{"formula": "orthorhombic intermetallic WNi6Pt5", "sg": "Immm", "xc": "DFT (r2SCAN)", "number of 5d electrons per tungsten atom in filled states": 4.9, "occupied W 5d band center relative to the Fermi level [eV]": -3.68, "number of 3d electrons per nickel atom in filled states": 8.8, "occupied Ni 3d band center relative to the Fermi level [eV]": -1.89, "number of 5d electrons per platinum atom in filled states": 9.0, "occupied Pt 5d band center relative to the Fermi level [eV]": -3.83}
{"formula": "PaOBr2", "sg": "R3m", "xc": "r2SCAN+rVV10", "number of 4p electrons per bromine atom in filled states": 5.2, "occupied Br 4p band center relative to the Fermi level [eV]": -4.08}
{"formula": "monoclinic cesium rubidium gold hydride Cs4RbAu2H", "sg": "C2/m", "xc": "DFT (r2SCAN)", "number of 1s electrons per hydrogen atom in filled states": 1.6, "occupied H 1s band center relative to the Fermi level [eV]": -2.84}
{"formula": "orthorhombic intermetallic CaPt2Zn3", "sg": "Cmcm", "xc": "DFT (r2SCAN)", "number of 5d electrons per platinum atom in filled states": 9.4, "occupied Pt 5d band center relative to the Fermi level [eV]": -3.56, "number of 3d electrons per zinc atom in filled states": 10, "occupied Zn 3d band center relative to the Fermi level [eV]": -7.51}
{"formula": "orthorhombic intermetallic IrIn2Sn", "sg": "Cmcm", "xc": "DFT (r2SCAN)", "number of 5d electrons per iridium atom in filled states": 8.2, "occupied Ir 5d band center relative to the Fermi level [eV]": -2.71, "number of 5s electrons per indium atom in filled states": 1.1, "occupied In 5s band center relative to the Fermi level [eV]": -5.80, "number of 5p electrons per indium atom in filled states": 2.1, "occupied In 5p band center relative to the Fermi level [eV]": -3.87}
{"formula": "Ni3Pd", "sg": "I4/mmm", "xc": "DFT (r2SCAN)", "number of 3d electrons per nickel atom in filled states": 8.8, "occupied Ni 3d band center relative to the Fermi level [eV]": -2.17, "number of 4d electrons per palladium atom in filled states": 9.3, "occupied Pd 4d band center relative to the Fermi level [eV]": -3.78}
{"formula": "Mg3Ru2CuSn3", "sg": "P-62m", "xc": "DFT (r2SCAN)", "number of 4d electrons per ruthenium atom in filled states": 7.8, "occupied Ru 4d band center relative to the Fermi level [eV]": -1.93, "number of 3d electrons per copper atom in filled states": 9.8, "occupied Cu 3d band center relative to the Fermi level [eV]": -3.62, "number of 5s electrons per tin atom in filled states": 1.5, "occupied Sn 5s band center relative to the Fermi level [eV]": -7.95}
{"formula": "AgZn2AlTe4", "sg": "I-42m", "xc": "r2SCAN+rVV10", "number of 4d electrons per silver atom in filled states": 9.9, "barycentre of the filled part of the Ag 4d band referenced to the valence band edge E_v [eV]": -3.65, "number of 3d electrons per zinc atom in filled states": 10, "barycentre of the filled part of the Zn 3d band referenced to the valence band edge E_v [eV]": -7.02, "number of 3p electrons per aluminum atom in filled states": 1.8, "number of 5s electrons per tellurium atom in filled states": 1.8}
{"formula": "tetragonal Ce3Si6N11", "sg": "P4bm", "xc": "DFT (r2SCAN)", "number of 2p electrons per nitrogen atom in filled states": 4.4, "barycentre of the filled part of the N 2p band referenced to the valence band edge E_v [eV]": -4.97}
{"formula": "hexagonal rubidium palladium hydride RbPdH3", "sg": "P63/mmc", "xc": "DFT (r2SCAN)", "number of 4p electrons per rubidium atom in filled states": 6.0, "occupied Rb 4p band center relative to the Fermi level [eV]": -12.47, "number of 4d electrons per palladium atom in filled states": 9.2, "occupied Pd 4d band center relative to the Fermi level [eV]": -3.92, "number of 1s electrons per hydrogen atom in filled states": 1.2, "occupied H 1s band center relative to the Fermi level [eV]": -5.26}
{"formula": "triclinic C14H20AuNS", "sg": "P-1", "xc": "r2SCAN+rVV10", "number of 2p electrons per nitrogen atom in filled states": 3.0, "barycentre of the filled part of the N 2p band referenced to the valence band edge E_v [eV]": -5.67, "number of 1s electrons per hydrogen atom in filled states": 0.7, "barycentre of the filled part of the H 1s band referenced to the valence band edge E_v [eV]": -5.60, "number of 5d electrons per gold atom in filled states": 9.5, "barycentre of the filled part of the Au 5d band referenced to the valence band edge E_v [eV]": -3.22}
{"formula": "monoclinic thallium mercury chloride TlHg5Cl11", "sg": "C2/m", "xc": "r2SCAN+rVV10", "number of 6s electrons per thallium atom in filled states": 2.0, "barycentre of the filled part of the Tl 6s band referenced to the valence band edge E_v [eV]": -2.85, "number of 6p electrons per thallium atom in filled states": 0.7, "number of 5d electrons per mercury atom in filled states": 9.9, "barycentre of the filled part of the Hg 5d band referenced to the valence band edge E_v [eV]": -5.46, "number of 3p electrons per chlorine atom in filled states": 5.5}
{"formula": "triclinic C16H8Cl3Cu2N4S4Se4", "sg": "P-1", "xc": "r2SCAN+rVV10", "number of 3d electrons per copper atom in filled states": 9.7, "occupied Cu 3d band center relative to the Fermi level [eV]": -1.20, "number of 2p electrons per carbon atom in filled states": 2.4, "occupied C 2p band center relative to the Fermi level [eV]": -6.35, "number of 2p electrons per nitrogen atom in filled states": 3.2, "occupied N 2p band center relative to the Fermi level [eV]": -5.72}
{"formula": "Au4InSnSb2", "sg": "I4/mmm", "xc": "DFT (r2SCAN)", "number of 5p electrons per antimony atom in filled states": 3.4, "occupied Sb 5p band center relative to the Fermi level [eV]": -3.44}
{"formula": "triclinic rubidium potassium mercury fluoride Rb2KHgF6", "sg": "P-1", "xc": "DFT (r2SCAN)", "number of 4p electrons per rubidium atom in filled states": 6.0, "barycentre of the filled part of the Rb 4p band referenced to the valence band edge E_v [eV]": -8.19, "number of 3p electrons per potassium atom in filled states": 6.0, "barycentre of the filled part of the K 3p band referenced to the valence band edge E_v [eV]": -10.45, "number of 5d electrons per mercury atom in filled states": 9.5, "barycentre of the filled part of the Hg 5d band referenced to the valence band edge E_v [eV]": -5.18}
{"formula": "DyNi2Ge2", "sg": "I4/mmm", "xc": "DFT (r2SCAN)", "number of 5d electrons per dysprosium atom in filled states": 2.2, "occupied Dy 5d band center relative to the Fermi level [eV]": -2.84, "number of 3d electrons per nickel atom in filled states": 8.9, "occupied Ni 3d band center relative to the Fermi level [eV]": -2.09, "number of 4s electrons per germanium atom in filled states": 1.4, "occupied Ge 4s band center relative to the Fermi level [eV]": -9.43}
{"formula": "cubic intermetallic PdHg4", "sg": "Im-3m", "xc": "DFT (r2SCAN)", "number of 4d electrons per palladium atom in filled states": 9.5, "occupied Pd 4d band center relative to the Fermi level [eV]": -3.06, "number of 5d electrons per mercury atom in filled states": 10, "occupied Hg 5d band center relative to the Fermi level [eV]": -7.36}
{"formula": "rhombohedral intermetallic Li7Ba2", "sg": "R-3m", "xc": "DFT (r2SCAN)", "number of 5p electrons per barium atom in filled states": 6.0, "occupied Ba 5p band center relative to the Fermi level [eV]": -14.67}
{"formula": "monoclinic Sc3NTe3", "sg": "P21/c", "xc": "DFT (r2SCAN)", "number of 3d electrons per scandium atom in filled states": 1.6, "barycentre of the filled part of the Sc 3d band referenced to the valence band edge E_v [eV]": -2.90, "number of 2p electrons per nitrogen atom in filled states": 4.2, "barycentre of the filled part of the N 2p band referenced to the valence band edge E_v [eV]": -3.54, "number of 5s electrons per tellurium atom in filled states": 1.8, "barycentre of the filled part of the Te 5s band referenced to the valence band edge E_v [eV]": -11.01}
{"formula": "orthorhombic molybdenum platinum germanide Mo12PtGe3", "sg": "Pmmm", "xc": "DFT (r2SCAN)", "number of 4d electrons per molybdenum atom in filled states": 5.3, "occupied Mo 4d band center relative to the Fermi level [eV]": -2.95, "number of 5d electrons per platinum atom in filled states": 8.7, "occupied Pt 5d band center relative to the Fermi level [eV]": -4.47, "number of 4s electrons per germanium atom in filled states": 1.2, "occupied Ge 4s band center relative to the Fermi level [eV]": -10.26}
{"formula": "monoclinic potassium molybdenum hydride K2MoH7", "sg": "C2/c", "xc": "DFT (r2SCAN)", "number of 3p electrons per potassium atom in filled states": 6.0, "barycentre of the filled part of the K 3p band referenced to the valence band edge E_v [eV]": -14.46, "number of 4d electrons per molybdenum atom in filled states": 5.3, "barycentre of the filled part of the Mo 4d band referenced to the valence band edge E_v [eV]": -3.19, "number of 1s electrons per hydrogen atom in filled states": 1.2, "barycentre of the filled part of the H 1s band referenced to the valence band edge E_v [eV]": -3.76}
{"formula": "tetragonal lanthanum palladium zinc silicide La2PdZn4Si3", "sg": "P-4m2", "xc": "DFT (r2SCAN)", "number of 3d electrons per zinc atom in filled states": 9.9, "occupied Zn 3d band center relative to the Fermi level [eV]": -7.79, "number of 3p electrons per silicon atom in filled states": 3.5, "occupied Si 3p band center relative to the Fermi level [eV]": -3.13}
{"formula": "Hf2Bi", "sg": "I4/mmm", "xc": "DFT (r2SCAN)", "number of 5d electrons per hafnium atom in filled states": 3.1, "occupied Hf 5d band center relative to the Fermi level [eV]": -2.06, "number of 6s electrons per bismuth atom in filled states": 1.6, "occupied Bi 6s band center relative to the Fermi level [eV]": -12.01, "number of 6p electrons per bismuth atom in filled states": 3.5, "occupied Bi 6p band center relative to the Fermi level [eV]": -3.87}
{"formula": "tetragonal copper iron indium selenide CuFe2InSe4", "sg": "I-42m", "xc": "DFT (r2SCAN)", "number of 5p electrons per indium atom in filled states": 1.6, "number of 4p electrons per selenium atom in filled states": 4.8, "barycentre of the filled part of the Se 4p band referenced to the valence band edge E_v [eV]": -3.84}
{"formula": "tetragonal intermetallic Zr3Ru4Zn", "sg": "P4/mmm", "xc": "DFT (r2SCAN)", "number of 4d electrons per zirconium atom in filled states": 2.9, "occupied Zr 4d band center relative to the Fermi level [eV]": -2.53, "number of 4d electrons per ruthenium atom in filled states": 7.5, "occupied Ru 4d band center relative to the Fermi level [eV]": -2.17, "number of 3d electrons per zinc atom in filled states": 9.9, "occupied Zn 3d band center relative to the Fermi level [eV]": -6.84}
{"formula": "K7BaLu2B15O30", "sg": "R32", "xc": "DFT (r2SCAN)", "number of 3p electrons per potassium atom in filled states": 6.0, "barycentre of the filled part of the K 3p band referenced to the valence band edge E_v [eV]": -11.33, "number of 5p electrons per barium atom in filled states": 5.9, "barycentre of the filled part of the Ba 5p band referenced to the valence band edge E_v [eV]": -10.16, "number of 5d electrons per lutetium atom in filled states": 1.2, "barycentre of the filled part of the Lu 5d band referenced to the valence band edge E_v [eV]": -2.71}
{"formula": "monoclinic intermetallic Ti7Zn3", "sg": "C2/m", "xc": "DFT (r2SCAN)", "number of 3d electrons per titanium atom in filled states": 3.1, "occupied Ti 3d band center relative to the Fermi level [eV]": -1.19, "number of 3d electrons per zinc atom in filled states": 9.9, "occupied Zn 3d band center relative to the Fermi level [eV]": -7.08}
{"formula": "monoclinic intermetallic Ta3Nb2W", "sg": "P21/m", "xc": "DFT (r2SCAN)", "number of 5d electrons per tantalum atom in filled states": 4.0, "occupied Ta 5d band center relative to the Fermi level [eV]": -1.80, "number of 4d electrons per niobium atom in filled states": 4.3, "occupied Nb 4d band center relative to the Fermi level [eV]": -1.80, "number of 5d electrons per tungsten atom in filled states": 5.0, "occupied W 5d band center relative to the Fermi level [eV]": -1.99}
{"formula": "monoclinic rubidium plutonium fluoride RbPu3F10", "sg": "C2/m", "xc": "r2SCAN+U", "number of 4p electrons per rubidium atom in filled states": 5.9, "barycentre of the filled part of the Rb 4p band referenced to the valence band edge E_v [eV]": -10.95, "number of 6d electrons per plutonium atom in filled states": 0.9, "barycentre of the filled part of the Pu 6d band referenced to the valence band edge E_v [eV]": -6.31, "number of 5f electrons per plutonium atom in filled states": 5.2, "barycentre of the filled part of the Pu 5f band referenced to the valence band edge E_v [eV]": -0.83}
{"formula": "Ni2HfGa", "sg": "P63/mmc", "xc": "DFT (r2SCAN)", "number of 4p electrons per gallium atom in filled states": 2.6, "occupied Ga 4p band center relative to the Fermi level [eV]": -3.25}
{"formula": "Y4FeAu", "sg": "C2/c", "xc": "DFT (r2SCAN)", "number of 4d electrons per yttrium atom in filled states": 2.1, "occupied Y 4d band center relative to the Fermi level [eV]": -1.44, "number of 3d electrons per iron atom in filled states": 6.8, "occupied Fe 3d band center relative to the Fermi level [eV]": -2.20, "number of 5d electrons per gold atom in filled states": 9.5, "occupied Au 5d band center relative to the Fermi level [eV]": -5.12}
{"formula": "monoclinic titanium vanadium carbide Ti2V2C3", "sg": "C2/m", "xc": "DFT (r2SCAN)", "number of 3d electrons per titanium atom in filled states": 2.8, "occupied Ti 3d band center relative to the Fermi level [eV]": -2.99, "number of 3d electrons per vanadium atom in filled states": 3.8, "occupied V 3d band center relative to the Fermi level [eV]": -2.78, "number of 2p electrons per carbon atom in filled states": 3.3, "occupied C 2p band center relative to the Fermi level [eV]": -3.96}